Calculated properties

According to HSE06+D3(BJ), SbP3 (P1) has a theoretical band gap of 0.00 eV.